First-principles data

Compound  Space group  Method  Result  lab value
monoclinic InAgTeSe  Cc  r2SCAN+rVV10 shifted to the HSE06 gap  static refractive index n(0) 2.90; high-frequency dielectric constant ε∞ 8.44; n(589 nm) 3.25; birefringence Δn at long wavelengths 0.015; optical anisotropy Δn (589 nm) 0.044; photon energy at which the direct absorption coefficient reaches 1 μm⁻¹ 1.06 eV  -
monoclinic C₉H₁₆N₃O₂P  P2₁  r2SCAN+rVV10 shifted to the HSE06 gap  static refractive index n(0) 1.70; high-frequency dielectric constant ε∞ 2.90; n(589 nm) 1.73; birefringence Δn at long wavelengths 0.049; optical anisotropy Δn (589 nm) 0.054; νd 42  -
trigonal MoMnBaO₆  P312  r2SCAN+U shifted to the HSE06 gap  static refractive index n(0) 2.19; high-frequency dielectric constant ε∞ 4.79; n(589 nm) 2.29; birefringence Δn at long wavelengths 0.140; optical anisotropy Δn (589 nm) 0.171; νd 15  -
rhombohedral Al₂NaCsBr₈  R-3  r2SCAN+rVV10 shifted to the HSE06 gap  static refractive index n(0) 1.75; high-frequency dielectric constant ε∞ 3.05; n(589 nm) 1.78; birefringence Δn at long wavelengths 0.006; optical anisotropy Δn (589 nm) 0.007; νd 38  -
monoclinic SnNa₂O₃  C2/c  r2SCAN shifted to the HSE06 gap  static refractive index n(0) 1.77; high-frequency dielectric constant ε∞ 3.12; n(589 nm) 1.80; birefringence Δn at long wavelengths 0.043; optical anisotropy Δn (589 nm) 0.047; νd 35  -
orthorhombic CaNa₄Cl₆  Cmcm  r2SCAN shifted to the HSE06 gap  static refractive index n(0) 1.63; high-frequency dielectric constant ε∞ 2.65; n(589 nm) 1.65; birefringence Δn at long wavelengths 0.016; optical anisotropy Δn (589 nm) 0.017; νd 47  -
monoclinic C₁₆H₁₆N₂O₄Zn  P2/c  r2SCAN+rVV10 shifted to the HSE06 gap  static refractive index n(0) 1.72; high-frequency dielectric constant ε∞ 2.97; n(589 nm) 1.78; birefringence Δn at long wavelengths 0.086; optical anisotropy Δn (589 nm) 0.099; νd 14  -
monoclinic Sn₂CaF₆  C2/c  r2SCAN shifted to the HSE06 gap  static refractive index n(0) 1.78; high-frequency dielectric constant ε∞ 3.18; n(589 nm) 1.84; birefringence Δn at long wavelengths 0.082; optical anisotropy Δn (589 nm) 0.101; νd 21  -
rhombohedral CeNF  R-3m  r2SCAN shifted to the HSE06 gap  static refractive index n(0) 2.65; high-frequency dielectric constant ε∞ 7.00; n(589 nm) 3.27; birefringence Δn at long wavelengths 0.156; optical anisotropy Δn (589 nm) 0.219; photon energy at which the direct absorption coefficient reaches 1 μm⁻¹ 2.24 eV  -
rhombohedral UInBr₆  R-3  r2SCAN+U shifted to the HSE06 gap  static refractive index n(0) 2.19; high-frequency dielectric constant ε∞ 4.81; n(589 nm) 1.42; birefringence Δn at long wavelengths 0.044; optical anisotropy Δn (589 nm) 0.405; photon energy at which the direct absorption coefficient reaches 1 μm⁻¹ 1.85 eV  -
tetragonal Cu₂S  -  r2SCAN shifted to the HSE06 gap  static refractive index n(0) 3.18; high-frequency dielectric constant ε∞ 10.1; n(589 nm) 3.81; birefringence Δn at long wavelengths 0.062; optical anisotropy Δn (589 nm) 0.006; photon energy at which the direct absorption coefficient reaches 1 μm⁻¹ 1.93 eV  -
Li2UGeTe4  P2/m  r2SCAN+rVV10 shifted to the HSE06 gap  static refractive index n(0) 3.28; high-frequency dielectric constant ε∞ 10.8; n(589 nm) 3.56; birefringence Δn at long wavelengths 0.335; optical anisotropy Δn (589 nm) 1.247; photon energy at which the direct absorption coefficient reaches 1 μm⁻¹ 1.40 eV  -
thenardite-type Cd₂SiO₄  -  r2SCAN shifted to the HSE06 gap  static refractive index n(0) 1.86; high-frequency dielectric constant ε∞ 3.44; n(589 nm) 1.89; birefringence Δn at long wavelengths 0.053; optical anisotropy Δn (589 nm) 0.056; νd 35  size of the birefringence = 0.014 (at 589 nm)
CeMoBO6  P21/c  r2SCAN+U shifted to the HSE06 gap  static refractive index n(0) 1.98; high-frequency dielectric constant ε∞ 3.94; n(589 nm) 2.03; birefringence Δn at long wavelengths 0.022; optical anisotropy Δn (589 nm) 0.027; νd 29  -
Sr3YCr2O8  P1  r2SCAN+U shifted to the HSE06 gap  static refractive index n(0) 2.17; high-frequency dielectric constant ε∞ 4.72; n(589 nm) 3.08; birefringence Δn at long wavelengths 0.374; optical anisotropy Δn (589 nm) 2.284; photon energy at which the direct absorption coefficient reaches 1 μm⁻¹ 2.09 eV  -
triclinic RbZn₂HP₂O₈  P-1  r2SCAN shifted to the HSE06 gap  static refractive index n(0) 1.53; high-frequency dielectric constant ε∞ 2.34; n(589 nm) 1.54; birefringence Δn at long wavelengths 0.020; optical anisotropy Δn (589 nm) 0.021; νd 73  -
triclinic C₁₂H₉Br₂NO₂S  P-1  r2SCAN+rVV10 shifted to the HSE06 gap  static refractive index n(0) 1.82; high-frequency dielectric constant ε∞ 3.31; n(589 nm) 1.87; birefringence Δn at long wavelengths 0.265; optical anisotropy Δn (589 nm) 0.289; νd 23  -
monoclinic Ca₄EuO₁₀B₃  Cm  r2SCAN shifted to the HSE06 gap  static refractive index n(0) 1.67; high-frequency dielectric constant ε∞ 2.79; n(589 nm) 1.69; birefringence Δn at long wavelengths 0.019; optical anisotropy Δn (589 nm) 0.020; νd 48  -
monoclinic Ti₂CoAg₂S₆  C2/m  r2SCAN shifted to the HSE06 gap  static refractive index n(0) 3.05; high-frequency dielectric constant ε∞ 9.32; n(589 nm) 3.57; birefringence Δn at long wavelengths 0.444; optical anisotropy Δn (589 nm) 1.177; photon energy at which the direct absorption coefficient reaches 1 μm⁻¹ 1.57 eV  -
orthorhombic C₈H₁₇Cl₄N₃O₄Sn  Ima2  r2SCAN+rVV10 shifted to the HSE06 gap  static refractive index n(0) 1.64; high-frequency dielectric constant ε∞ 2.68; n(589 nm) 1.65; birefringence Δn at long wavelengths 0.006; optical anisotropy Δn (589 nm) 0.006; νd 50  -
tetragonal PaF₄  P-42₁c  r2SCAN shifted to the HSE06 gap  static refractive index n(0) 1.64; high-frequency dielectric constant ε∞ 2.69; n(589 nm) 1.67; birefringence Δn at long wavelengths 0.027; optical anisotropy Δn (589 nm) 0.035; νd 21  -
monoclinic Be₂ZnSe₃  Cc  r2SCAN shifted to the HSE06 gap  static refractive index n(0) 2.40; high-frequency dielectric constant ε∞ 5.75; n(589 nm) 2.49; birefringence Δn at long wavelengths 0.018; optical anisotropy Δn (589 nm) 0.021; νd 20  -
monoclinic MoEr₂O₆  C2/c  r2SCAN shifted to the HSE06 gap  static refractive index n(0) 2.14; high-frequency dielectric constant ε∞ 4.59; n(589 nm) 2.21; birefringence Δn at long wavelengths 0.107; optical anisotropy Δn (589 nm) 0.122; νd 24  -
orthorhombic ZnLiNaF₄  Cmcm  r2SCAN shifted to the HSE06 gap  static refractive index n(0) 1.38; high-frequency dielectric constant ε∞ 1.90; n(589 nm) 1.39; birefringence Δn at long wavelengths 0.018; optical anisotropy Δn (589 nm) 0.019; νd 86  -
orthorhombic MgCa₂O₃  Immm  r2SCAN shifted to the HSE06 gap  static refractive index n(0) 1.81; high-frequency dielectric constant ε∞ 3.28; n(589 nm) 1.84; birefringence Δn at long wavelengths 0.004; optical anisotropy Δn (589 nm) 0.004; νd 44  -
monoclinic IrSm₂LiO₆  P2₁/c  r2SCAN shifted to the HSE06 gap  static refractive index n(0) 2.55; high-frequency dielectric constant ε∞ 6.49; n(589 nm) 2.32; birefringence Δn at long wavelengths 0.234; optical anisotropy Δn (589 nm) 0.920; photon energy at which the direct absorption coefficient reaches 1 μm⁻¹ 1.60 eV  -
RaFeIO6  P312  r2SCAN shifted to the HSE06 gap  static refractive index n(0) 1.84; high-frequency dielectric constant ε∞ 3.40; n(589 nm) 1.88; birefringence Δn at long wavelengths 0.070; optical anisotropy Δn (589 nm) 0.085; νd 30  -
triclinic NbLi₄CsO₅  P-1  r2SCAN shifted to the HSE06 gap  static refractive index n(0) 1.84; high-frequency dielectric constant ε∞ 3.38; n(589 nm) 1.87; birefringence Δn at long wavelengths 0.026; optical anisotropy Δn (589 nm) 0.031; νd 36  -
Ca(BF4)2  C2/m  r2SCAN+rVV10 shifted to the HSE06 gap  static refractive index n(0) 1.40; high-frequency dielectric constant ε∞ 1.95; n(589 nm) 1.40; birefringence Δn at long wavelengths 0.020; optical anisotropy Δn (589 nm) 0.020; νd 150  Ca(BF4)2 (Pbca): refractive index = 1.36 (single crystal, at 589 nm, middle principal value), size of the birefringence = 0.002 (single crystal, at 589 nm)
AuPuF6  P-1  r2SCAN shifted to the HSE06 gap  static refractive index n(0) 1.85; high-frequency dielectric constant ε∞ 3.41; n(589 nm) 1.94; birefringence Δn at long wavelengths 0.232; optical anisotropy Δn (589 nm) 0.358; photon energy at which the direct absorption coefficient reaches 1 μm⁻¹ 2.53 eV  -
PdS2O7  P21/c  r2SCAN shifted to the HSE06 gap  static refractive index n(0) 1.79; high-frequency dielectric constant ε∞ 3.20; n(589 nm) 1.84; birefringence Δn at long wavelengths 0.156; optical anisotropy Δn (589 nm) 0.191; νd 17  -
Sr2ZnAsP  P21/m  r2SCAN+rVV10 shifted to the HSE06 gap  static refractive index n(0) 2.94; high-frequency dielectric constant ε∞ 8.62; n(589 nm) 3.93; birefringence Δn at long wavelengths 0.435; optical anisotropy Δn (589 nm) 1.075; photon energy at which the direct absorption coefficient reaches 1 μm⁻¹ 1.40 eV  -